Crystal	Space group	Case	Functional	Substitution energy [eV]
Y3Pd2Sn3	P31m	Pt substituting for Pd, 1 in 6	r2SCAN meta-GGA	-0.6